Simulation summary

We ran r²SCAN on the (010) monoclinic BaSi2O4(OH)2·2H2O surface (space group P2_1/c) (terminated by H (out of OH) over O, H, O (out of OH) and H) and found that its outer atoms move out from slab middle (H) is 0.05 Å.